First-principles data

Calculations on the reaction Ru(chd)(CO)3* + O* → Ru(chd)(CO)2* + CO2* on Ru(10-11) (chd: 1,3-cyclohexadiene) with RPBE//rev-vdW-DF2 (remark: this method puts whole depositions too far uphill) yield a ΔE_r (each adsorbed species calculated separately) of 0.54 eV.

With optB88-vdW//rev-vdW-DF2, we obtain for HCOOH(ads) → CHOH(ads) + O(ads) on the Mo(321) surface (remark: not checked against measurements) a ΔE_r (each adsorbed species calculated separately) of -1.10 eV.